{"formula": "a regular Si-Si bond near the interface of SiO2 on Si0.5Ge0.5(001) strained to Si", "case": "1.6 Å into the Si0.5Ge0.5 from interface 1, at a site bonded to 1 Ge + 1 O + 2 Si", "xc": "TASK", "remark": "one site in one model; shallow levels aren't counted", "stable charge across the gap of Si0.5Ge0.5 [e]": 0.00}
{"formula": "Si dangling bond (backed by two Si and one Ge) with added H near the interface of HfO2/SiO2 on Si0.5Ge0.5(001) strained to Si", "case": "0.6 Å into the Si0.5Ge0.5 from interface 1, the upper (001) face of Si0.5Ge0.5 against SiO2", "xc": "hybrid DFT (HSE06)", "remark": "one site in one model; shallow levels aren't counted; a lower structure may be missing", "stable charge across the gap of Si0.5Ge0.5 [e]": 0.00}